Formula	Functional	Adatom–Ir bond length (shortest) at the lowest-barrier diffusion transition state [Å]	Adatom height at the transition state of the easiest hop, relative to the clean surface's outermost atom [Å]	Bader charge at the transition state for the most favourable hop [e]	Absolute value of the Hirshfeld-projected spin moment on the adatom, easiest-hop TS [μ_B]
individual Sb atom on the (100) surface of Ir	r2SCAN+rVV10	2.54	2.14	0.58	0.00